Calculated properties

Task: estimate the MACE-MPA-0 (machine-learned potential) result for YCu7O12 [Im-3, no. 204].
Answer: formation enthalpy -0.99 eV atom⁻¹

Q: What does HSEsol give for Cr3GaC2 [P6_3/mmc, no. 194]?
A: The calculated band-gap energy is 0.00 eV.

Q: What does MACE-MPA-0 (machine-learned potential) give for Pb3Zn3SeTe5 [Cm, no. 8] (remark: doubtful: it relaxed to a cell whose proportions differ from the given one's by over 8%)?
A: The B0 is 11 GPa.

Task: estimate the vdW-DF-cx result for Cs4Ag2AsBi [Amm2, no. 38].
Answer: CBM effective mass 0.22 m_e

Q: What does SevenNet-0+D3(BJ) (machine-learned potential) give for ZrAs2O6F2 [P-3m1, no. 164] (-2.4% axial strain in the [0001] direction)?
A: The E(ε) − E(0) is 0.513 meV per atom and the uniaxial stress (+ tensile, − compressive) is -0.386 GPa.

Task: estimate the GFN1-xTB (tight binding) result for GeC [P3m1, no. 156].
Answer: CBM effective mass 0.35 m_e

Task: estimate the r²SCAN result for Cu3In [Fm-3m, no. 225].
Answer: formation enthalpy 0.02 eV atom⁻¹

Q: What does LAK give for PbAl2O4 [P21/m]?
A: The CBM effective mass is 0.88 m_e.

Q: What does GGA-PBEsol give for Bi3RuTi2O9 [P-3m1, no. 164] (remark: without LO-TO splitting)?
A: The highest-frequency Γ mode without LO–TO splitting is 739 1/cm.

Q: What does MACE-MPA-0+D3(BJ) (machine-learned potential) give for Ba2Ca2Hg2AsPBi2 [Cm, no. 8]?
A: The lowest ω_opt(Γ) (< 0 if imaginary) is 37.35 1/cm.

Task: estimate the GGA-PBEsol result for Zr4PSe5 [C2/m] (+2.4% biaxial strain in the (001) plane, other dimensions held).
Answer: E(ε) − E(0) 13.80 meV per atom and average in-plane stress (σxx + σyy)/2 (tensile > 0) 3.935 GPa

Task: estimate the r²SCAN result for FePd3B4 [Pmm2, no. 25] (collinear up-up-down state).
Answer: calculated band-gap energy 0.00 eV